First-principles data

crystal & space group & theory & remark & result & observed \\
\hline
R-Nb$_2$O$_5$ & - & r2SCAN with independent particles and HSE06's gap, where absorption reaches 1 per μm & by direct transitions alone, 0.89 eV above the indirect gap & photon energy at which the absorption coefficient reaches 1 μm⁻¹ 4.62 eV & - \\
CeZr$_2$O$_6$ & Pca2$_1$ & r2SCAN, for one domain at 0 K & - & absolute value of the piezoelectric charge constant d$_{33}$ along the c axis 0.7 pC/N & - \\
KLuO2 & R-3m & hybrid DFT (HSE06) & - & calculated electronic band gap 5.45 eV & - \\
TlIF$_6$ & R-3 & r2SCAN+rVV10 & - & ρ 5.75 g/cm3; formation energy with respect to competing phases 60 meV atom⁻¹; E$_{coh}$ 2.89 eV atom⁻¹ & - \\
ScCu$_4$Sn & F-43m & DFT (r2SCAN) & - & net magnetic moment μ 0.00 μ_B/atom & - \\
Mo$_2$PoSe$_4$ & P-3m1 & r2SCAN+rVV10 & - & net magnetic moment μ 0.00 μ_B/atom & - \\
RuAsTe & P21/c & r2SCAN+rVV10 & - & ρ 8.52 g/cm3; formation energy with respect to competing phases -51 meV atom⁻¹; E$_{coh}$ 4.58 eV atom⁻¹ & density 8.58 g/cm³ (arsenopyrite type, 298 K, X-ray density) \\
NbSeS$_3$ & P-1 & r2SCAN+rVV10 & - & E$_f$ -0.73 eV atom⁻¹ & - \\